Calculated properties

Calculations on MoOCl4 adsorbed on model SiOCH: methylated a-SiO2, 2.8 Si-CH3 nm⁻², 1.4 OH nm⁻² (1.45 nm² supercell, gas pressure 10 Pa) with transition-state theory on r²SCAN+rVV10 (remark: not checked against measurements; one patch of a glass that a learned potential made; the slab may have a lower form) yield a log10 θ_eq of the intact molecule at 250 °C, neglecting reactions of -6.7.
With r²SCAN+rVV10 with HSE06 band edges, we obtain for the Ge_{B} defect in h-boron nitride [P6_3/mmc] (remark: the host's gap may be too narrow; this method missed its lab check) a (+/0) donor level above the valence band of 2.75 eV, a (+/0) donor level below the conduction band of 2.77 eV, a (0/-) acceptor level above the valence band of 3.18 eV and a (0/-) acceptor level below the conduction band of 2.33 eV.
Calculations on formation of cyclo[C(CH2CH3)CH2CH2CH2CH2CH2]* and H* from cyclo[CH(CH2CH3)CH2CH2CH2CH2CH2]* on the Ru(0001) facet with optB88-vdW//rev-vdW-DF2 (remark: the same calculation in rev-vdW-DF2 missed its lab check) yield an E_a from the adsorbed reactant of 1.07 eV and a transition-state energy relative to the gas-phase reactant of 0.03 eV.
Calculations on a surface W atom (bonded to H and 10 W, and to Si of the adsorbate; 0.1 Å above the adsorbate-free surface's top heavy atom) beside reacted SiH(NMe2)3 (split into C6H18N3Si (on W) and H (on W)) on bare W(110) surface (adsorbate coverage of 0.88 per nm²) with r²SCAN+rVV10 (remark: other products may be lower) yield a length of the W–H bond of 1.77 angstrom, a smallest bond length d(W–W) of 2.73 angstrom, a longest W-W bond distance of 3.18 angstrom and a distance from surface W to the bonded Si atom of the adsorbate of 2.61 angstrom.
Calculations on a nearest-neighbor Ge_{In}–F_{i} pair in bixbyite indium sesquioxide [Ia-3] (charge +1, spin 1/2, on the In site with 6 O at a mean 2.18 Å, about C1 symmetry, nucleus: O with 1 Ge at 1.89 Å and 2 In at 2.29 to 2.37 Å, with the most spin) with PBEsol on HSE06 geometries (remark: a lower, rearranged state exists) yield a ¹⁷O A_iso of -28.0 MHz, an anisotropic ¹⁷O hyperfine coupling constant b (A∥ = a + 2b) of -95.3 MHz, a ¹⁷O quadrupolar coupling constant C_Q of -7.58 MHz and a site spin magnetisation (Voronoi-cell integration) of 0.626 electrons.
Calculations on a (111) superlattice of perovskite SrTiO3 and BaTiO3 (3 and 1 cation planes in turn, stress-free, space group Cm, pseudocubic axes a ≤ b ≤ c, single domain at 0 K and fixed strain) with DFT-PBEsol (remark: the same calculation in r2SCAN+rVV10 missed its lab check; seems to include a switch that may be irreversible; the cell is polar, so this may be a frozen ferroelectric's response; its symmetry isn't settled; omits the quantum motion that keeps real SrTiO3 non-polar) yield an out-of-plane dielectric constant between fields of ±1 MV/cm of 379, a polarization induced by 1 MV/cm (normal to the layers, in the stiffer sense) of 26.36 μC/cm², an energy density stored at 1 MV/cm (normal to the layers, in the stiffer sense) of 4.50 J/cm³, a polarization induced by 1 MV/cm (normal to the layers, in the softer sense) of 40.54 μC/cm² and an energy density stored at 1 MV/cm (normal to the layers, in the softer sense) of 4.59 J/cm³.
Calculations on an isolated system of one neutral manganese atom and one neutral technetium atom (zero of energy at infinitely separated atoms, lowest electronic state obtained) with scalar-relativistic LDA (remark: not checked against measurements) yield a V(r = 2 Å) of -3.101 eV.
Calculations on a nearest-neighbor B_{Si}–V_{Si} pair in elemental silicon (net charge -1, S = 1 spin state, roughly trigonal (C_3v)) with PBEsol on HSE06 geometries yield a sum of B atomic spin populations of 0.01 electrons and a sum of Si atomic spin populations of 2.00 electrons.
With DFT-PBEsol, we obtain for SrHg2Sn2 [C2/m] (r2SCAN structure, axes b < c < a) a v_F (Fermi-surface average) of 6.52 ×10⁵ m/s.
With DFT-r2SCAN, we obtain for Au2SrSi2 [I4/mmm] (relaxed using the r2SCAN functional) a v_F (Fermi-surface average) of 9.35 ×10⁵ m/s.
With transition-state theory on r²SCAN+rVV10, we obtain for the reaction Si-O + HF → Si-F + H-O of one molecule with one Si-O bond in MgSiO3 with an amorphous structure (for one 1.59 Å Si–O bond chosen for a low-energy transition state, attacked Si bonded to 4 O, leaving O bonded to 1 Si and 2 Mg at 90° and 135° to that bond) (remark: not checked against measurements; a learned potential made the glass; other bonds change too; the search is unsure in glasses with a metal; the highest of 2 saddles; includes the molecule's move from another atom, where it may react more easily; the attacked bond doesn't fully break; no tunnelling or back reaction) a log10 rate coefficient (s⁻¹, molecule already at the bond, 400 °C) of 6.4 and a log10 rate coefficient (s⁻¹, molecule already at the bond, 900 °C) of 9.1.
With rev-vdW-DF2, we obtain for the transition state for diffusion of F into the stepped Mo(321) surface (1.8 × 10¹⁴ F atoms/cm², between the preferred subsurface site in the top 2.15 Å and the preferred site 2.15–4.3 Å deep) a maximum host-atom displacement Δr_max of 0.65 angstrom and an elastic energy of the host crystal of 2.40 eV.
Calculations on polar orthorhombic (Pca21) ZrO2 with Fe on 6.25% of the cation sites and compensating vacancies on 1.56% of the O sites (fully relaxed, single Zr30Fe2O63 SQS) with DFT-HSE06 (remark: not checked against measurements) yield a B_H of 198 GPa and a Hill shear modulus, G_H of 95 GPa.
With r²SCAN on HSE06 geometries, we obtain for the O_{i} defect in 4H-carborundum [P6_3mc] (4H polytype, charge +1, spin 1/2, about Cs symmetry, nucleus: Si with 4 C at 1.86 to 1.89 Å, 4.41 Å from the atom with the most spin, mean of 2 alike) a site spin magnetisation (Voronoi-cell integration) of 0.008 electrons.
With r²SCAN+rVV10 with spin–orbit coupling, we obtain for intralayer B interstitial in free-standing monolayer 2H-MoTe2 (remark: such values missed their lab check) a (+/0) donor level above the valence band of 0.36 eV, a (+/0) donor level below the conduction band of 0.68 eV, a defect level ε(+1/0) with respect to the vacuum level of -4.59 eV, a (0/-) acceptor level above the valence band of 0.80 eV, a (0/-) acceptor level below the conduction band of 0.23 eV and a defect level ε(0/-1) with respect to the vacuum level of -4.14 eV.
Calculations on AlN (wurtzite), Mg content 25% and Ta content 12.5% of cation sites (Al30Mg12Ta6N48 SQS (one configuration), (0001) film strained biaxially by 0%, homogeneous +P to -P or reverse switching through the layered hexagonal structure) with DFT (LDA) (remark: the same calculation in r2SCAN+rVV10 missed its lab check; real films switch at far lower fields) yield an intrinsic coercive field from the maximum slope of the switching path, forward of 18.8 MV/cm and an intrinsic switching field from the maximum slope of the energy path, backward of 17.5 MV/cm.
With DFT-r2SCAN, we obtain for vacancy-mediated Cu diffusion in tantalum disilicide [P6_222] (substitutional on the Si site, paired with V_Si) a Q_Bader(Cu), lowest-energy state of -0.32 e, a Cu magnetic moment in the lowest-energy configuration of 0.0 Bohr magnetons, a relaxation volume in the lowest-energy state of -0.1 Å³, a shortest Cu–Si interatomic distance in the most stable configuration of 2.48 angstrom and a shortest Cu–Ta interatomic distance in the most stable configuration of 2.65 angstrom.
Calculations on surface-bound CHCHCHCHC on (210)-oriented TiSi (silicon termination, axial lengths b < c < a) with optB88-vdW//rev-vdW-DF2 (remark: the same calculation in rev-vdW-DF2 missed its lab check) yield a formation energy relative to CH4(g) and H2(g) of 5.16 eV.
With r²SCAN+rVV10//rev-vdW-DF2, we obtain for rutile rhodium(IV) oxide (remark: not checked against measurements; open d shells are described poorly without a U) a free energy of formation at 200 °C from solid rhodium and O2 gas at 1 bar, with harmonic phonons of -0.681 eV per atom, a free energy of formation at 300 °C from solid rhodium and O2 gas at 1 bar, with harmonic phonons of -0.617 eV per atom and a free energy of formation at 400 °C from solid rhodium and O2 gas at 1 bar, with harmonic phonons of -0.552 eV per atom.
With DFT-PBEsol, we obtain for the Ti_{i} defect in TiAl2 [Cmmm] (with b the longer of the a and b axes) (remark: the same calculation in r2SCAN missed its lab check on diffusion in compounds; a lower path may exist) an energy barrier for migration in the a direction, E_m of 1.18 eV, a Q_a (E_f + E_m), stoichiometric crystal at 300 °C of 5.36 eV, a migration energy along the b axis of 1.86 eV, an activation energy Q for diffusion ∥ b, defect formation energy plus migration barrier, stoichiometric compound at 300 °C of 6.03 eV and a migration energy along b, referenced to the lowest-energy metastable state on the migration path of 1.11 eV.
Calculations on the transition state of the gas-phase ligand exchange WCl6 + SiH3N(CH3)2 → W(N(CH3)2)Cl5 + SiH3Cl (on the singlet potential energy surface) with ωB97X-D3(BJ) yield an incipient Si–Cl bond distance of 2.14 angstrom and a Si–Cl Mayer bond order (forming bond) of 0.86.
Calculations on the gas-phase reaction Bi(vinyl)3 → BiH(vinyl)2 + C2H2 with transition-state theory on ωB97M-V//PBE0-D3(BJ) (remark: not checked against measurements; spin-contaminated; a lower saddle may have been missed) yield a log10 of the HPL rate constant k∞ in s⁻¹ at 200 °C of -17.4, a log10 of the HPL rate constant k∞ in s⁻¹ at 300 °C of -11.8 and a log10 of the HPL rate constant k∞ in s⁻¹ at 400 °C of -7.8.
With DFT-PBEsol, we obtain for KTaO3 in its perovskite form ((001) film coherently strained by -2% in plane, P4mm, pseudocubic frame with a ≤ b, monodomain at 0 K and fixed strain) (remark: the same calculation in r2SCAN+rVV10 missed its lab check; the cell is polar, so this may be a frozen ferroelectric's response; r2SCAN+rVV10 missed a lab check of how strain shifts anatase's soft mode; the soft mode is very sensitive to the pseudopotentials) a through-thickness polarization induced by a 1 MV/cm field (polarity with the stronger response) of 2.55 μC/cm2 and an out-of-plane energy storage density at 1 MV/cm (softer polarity) of 1.31 J/cm³.
Calculations on gaseous Zr(MeCp) (name: (methylcyclopentadienyl)zirconium) with ωB97M-V without VV10//ωB97X-D3(BJ) (remark: a ground state's spin is unsure) yield a μ_tot of 1.30 D.